compound; system; theory; remark; smallest-magnitude principal value of the ³¹P hyperfine tensor [MHz]; intermediate-magnitude principal value of the ³¹P hyperfine tensor [MHz]; strongest principal phosphorus-31 hyperfine coupling [MHz]
gallium monophosphide; nearest-neighbor Si_Ga–O_P pair, charge +1, spin 1/2, about Cs symmetry, nucleus: P with 4 Ga at 2.33 to 2.37 Å, 2.33 Å from the atom with the most spin, mean of 2 alike; HSE06; "this charge is never the stable one; the isotropic part lacks core polarization"; 36.6; 39.2; 69.2
indium monophosphide; nearest-neighbor Si_In–P_In pair, charge +2, spin 1/2, about Cs symmetry, nucleus: P with 3 P at 2.24 to 2.25 Å, part of the defect, 2.8 Å from the atom with the most spin; HSE06; the isotropic part lacks core polarization; 1489; 1499; 1697